formula & case & method & remark & desorption rate constant at 200 °C, log10(k/s⁻¹) & desorption rate constant at 300 °C, log10(k/s⁻¹) & desorption rate constant at 400 °C, log10(k/s⁻¹) \\
\hline
SiH$_{3}$OH on Mo(321) & - & detailed balance with unit sticking on rev-vdW-DF2 & this method missed its lab check on binding energies; some starts fell apart, so it may be short-lived & -7.4 & -3.0 & 0.0 \\
Ru(dmpd)2 adsorbed on Ru(10-11) & dmpd: 2,4-dimethylpentadienyl & detailed balance with unit sticking on rev-vdW-DF2 & this method missed its lab check on binding energies & 3.2 & 5.6 & 7.3 \\
MoO2Cl adsorbed on Si-terminated tetragonal MoSi2(112) & - & detailed balance with unit sticking on rev-vdW-DF2 & this method missed its lab check on binding energies; the surface itself rearranges & -31.4 & -22.7 & -16.6 \\
atomic iodine adsorbed on iridium (111) & - & detailed balance with unit sticking on RPBE//rev-vdW-DF2 & the same calculation in rev-vdW-DF2 missed its lab check on binding energies & -10.6 & -6.3 & -3.2 \\
CH$_{3}$OH on Al/Rh-terminated RhAl(110) & - & detailed balance with unit sticking on optB88-vdW//rev-vdW-DF2 & the same calculation in rev-vdW-DF2 missed its lab check on binding energies & 8.7 & 9.8 & 10.7 \\
HCN(ads) on the mixed Si–Ti termination of C54-TiSi$_{2}$(131) (unit cell edges a < b < c) & - & detailed balance with unit sticking on optB88-vdW//rev-vdW-DF2 & the same calculation in rev-vdW-DF2 missed its lab check on binding energies; the surface itself rearranges & -4.9 & -1.0 & 1.6 \\